First-principles data

Q: What does HSE06 give for Pt substituting for Ag in Ag2Cu3Al8 [Cmmm] (1 in 4)?
A: The energy of substitution is -3.3 eV.